Task: estimate the HSE result for a three-coordinated Si dangling-bond site (all three neighbours O) near the interface of SiO2 on a Si(001) substrate, interface model 3 (3.6 Å into the amorphous SiO2 from interface 2, total charge 0, reaction: Si-H + HF → Si-F + H2) (remark: one path at one site in one model; more than one step, with one saddle converged; not checked against measurements).
Answer: ΔE‡ (forward) 1.74 eV and ETS − EFS 2.58 eV

Q: What does HISS give for a •N≡Al2Ga center near the SiO2 interface with polar Al0.25Ga0.75N surfaces (0.8 Å into the Al0.25Ga0.75N from interface 2, the N face, (000-1), of Al0.25Ga0.75N against SiO2, total charge 0, reaction: N• + H2 → N-H + H) (remark: one path at one site in one model; not checked against measurements)?
A: The ΔE‡ (forward) is 0.16 eV, the ETS − EFS is 0.74 eV and the reaction energy, ΔE is -0.58 eV.

Q: What does RPBE give for a C dangling bond (backed by three Si) near the interface of SiO2 on the polar faces of 4H-SiC (0.8 Å into the 4H-SiC from interface 2, the C face, (000-1), of 4H-SiC against SiO2, total charge 0, reaction: C• + HF → C-F + H) (remark: one path at one site in one model; not checked against measurements)?
A: The ΔE‡ (forward) is 2.56 eV, the ETS − EFS is 0.75 eV and the reaction energy, ΔE is 1.81 eV.

Q: What does r²SCAN give for a Si dangling bond (backed by two Si and one Ge, a centre of the Pb family) near the interface of SiO2 on Si0.75Ge0.25(001) coherently strained to Si (0.9 Å into the Si0.75Ge0.25 from interface 1, total charge 0, reaction: Si• + H2 → Si-H + H) (remark: one path at one site in one model; the released atom ends up bonded, not free; the same calculation in HSE06 missed its lab check)?
A: The ΔE‡ (forward) is 1.14 eV.